First-principles data

| Crystal | Space group | Method | Rigidity modulus [GPa] | Elastic modulus [GPa] |
|---|---|---|---|---|
| TiFe2Co2Ni | P4/nmm | r2SCAN | 81 | 211 |